Computed values

r2SCAN+rVV10 run on 4H-SiC(0001) with each top Si singly capped by H, 12.2 H per nm² of which are replaced by Cl, removal of one surface atom as SiCl4(g), in-plane supercell area: 0.98 nm2 (remark: not checked against measurements; a rebuilt layer, which a real surface needn't reach; an upper bound; on the hexagonally stacked one of this polytype's two terraces) finished: removal energy (at the easiest site found, with any ligands taken from the surface) = 6.48 eV